Computed values

[PBE] ScIr3B2 [P6/mmm]: maximum atomic magnetic moment μ_max = 0.23 Bohr magnetons, magnetization = 0.05 T, unsigned degree of spin polarisation at EF = 23 %, E(lowest non-FM order) − E(FM) = 8 meV per magnetic atom
[r2SCAN+rVV10] orthorhombic PtGeTe [Pmn21, #31]: total magnetic moment per atom = 0.0 μ_B/atom
[HSE06] monoclinic NaTcO(PO4) [C2/c, #15]: maximum atomic magnetic moment μ_max = 1.49 Bohr magnetons, magnetization = 0.00 T, E(lowest non-FM order) − E(FM) = -215 meV per magnetic atom
[r2SCAN+rVV10] triclinic Ca3Al2Ir2O12 [P1, #1]: E_form = -2.3 eV per atom
[r2SCAN+rVV10] orthorhombic yttrium orthoaluminate (YAlO3) [Pnma, #62]: E_form = -3.7 eV per atom; vs lab value: formation enthalpy = -1813.4 kJ/mol (perovskite, 298 K)
[r2SCAN+U] hexagonal Mn3(CO3)F5 [P-62m, #189]: E_form = -2.3 eV per atom
[r2SCAN+D4] triclinic GaGe2Br7 [P-1, #2]: E_form = -0.7 eV per atom
[optB86b-vdW] monoclinic zirconium tribromide (ZrBr3) [C2/m, #12]: calculated Eg (freestanding monolayer) = 0.34 eV
[r2SCAN] monoclinic AcAlCl6 [C2, #5]: r2SCAN electronic dielectric constant = 2.75
[PBE] AlSbO3 [R-3]: density ρ = 3.93 g/cm^3, formation energy ΔEcp relative to the most competing phases = -18 meV atom⁻¹, cohesive energy = 5.25 eV per atom
[r2SCAN] orthorhombic cuprous bromide (CuBr) [Fddd, #70]: density ρ = 5.35 g/cm^3, formation energy ΔEcp relative to the most competing phases = 86 meV atom⁻¹, cohesive energy = 2.90 eV per atom; vs lab value: CuBr (F-43m): cohesive energy = 557 kJ/mol (heats of formation); CuBr (γ, F-43m): density = 5.132 g/cm³ (289 K, pycnometry)
[r2SCAN] monoclinic Zr7Zn2Te2 [C2/m, #12]: total magnetic moment per atom = 0.0 μ_B/atom